Crystal	Space group	System	Method	Result
B2 GaCo	-	-	r²SCAN	Debye temperature Θ$_D$ from the average sound velocity 442.4 K
AlSc$_2$N$_3$	P-3m1, No. 164	-	MACE-MPA-0 (machine-learned potential)	volume per atom 10.5 Å3/atom
Al$_2$Lu	Fd-3m, No. 227	on the lattice of LaAl2	r²SCAN	electron-phonon resistivity at 300 K 27.8 μΩ·cm
TiNbN$_2$	P-6m2, No. 187	-	MACE-MPA-0 (machine-learned potential)	formation energy from the elements -1.43 eV atom⁻¹